First-principles data

According to DD-PBE0 on HSE06 geometries, Be on Si's site next to vanadium (V, which isn't a vacancy) on Si's site in 4H-SiC (P63mc) (4H polytype, charge 0, spin 1/2, on the hexagonal site of Si and the quasi-cubic site of Si, about C1 symmetry, nucleus: Si with 4 C at 1.86 to 1.90 Å, 1.86 Å from the atom with the most spin, the 3rd highest in isotropic coupling's size of 3 such) (remark: the isotropic part lacks core polarization) has an A_iso(²⁹Si) of 21.7 MHz and a b(²⁹Si) (A∥ = a + 2b) of 0.38 MHz.